{"compound": "Cs2Li4MoO6", "space_group": "P-3m1", "method": "hybrid DFT (HSE06)", "theoretical smallest direct gap [eV]": 3.818}